Ba-doped polar orthorhombic Hf0.5Zr0.5O2 (Pca2₁) with Ba on 6.25% of cation sites and charge-compensating vacancies on 3.12% of O sites, epitaxial constraint: polar phase (001), biaxial strain -2%, orientation of lowest energy for this phase, 1 SQS, Hf15Zr15Ba2O62 by r2SCAN+rVV10 → average AIM (Bader) charge of Ba 1.53 e, average AIM (Bader) charge of Hf 2.72 e, average AIM (Bader) charge of Zr 2.67 e, average AIM (Bader) charge of O -1.35 e
the reaction Ir(CH2CHCH2)* → Ir(CH2CHCH)* + H* on Si-terminated IrSi(011) (axes b < a < c) precovered with 15.3 Si per nm², 1.57 nm² cell by rev-vdW-DF2 (remark: the surface itself rearranges; the layer is metastable) → stretched C-H bond length in the TS geometry (bond breaking) 1.84 Å, absolute value of the transition-state imaginary frequency, frozen slab 764 1/cm, net atomic Bader charges summed over the adsorbate in the transition state -2.13 e, ΔZPE‡ (forward) -0.19 eV
polar Pca2_1 Hf0.5Zr0.5O2(001) slab between the Ti faces of two TiN(111) electrodes shorted together, 8 cation planes (ordered alloy), rock-salt TiN under strain to fit the film, abrupt single-domain interfaces, polarization taken relative to cubic fluorite, top interface missing 1/2 O per outermost cation, polarized toward the top interface by r2SCAN+rVV10 (remark: not checked against measurements; the film became distorted at an interface; the reference film became distorted at an interface) → shift in the top-electrode electron injection barrier, referenced to the stoichiometric interface 0.07 eV
Zn at the coincidence interface of Mo(110) with bcc Ta(110), most stable site, one solute atom per 0.63 nm², matched at 9:8 surface cells, rotated by 19.5°, Ta strained by 1.1% and 1.1% by r2SCAN (remark: an idealized interface, with no sites tried inside the Ta; an atom of the conductor has entered the other material) → r_min(Zn–Mo) measured from the solute 2.59 Å, r_min(Zn–Ta) measured from the solute 2.67 Å, Bader charge of solute Zn -0.66 e, Voronoi volume of the Zn solute 15.6 Å^3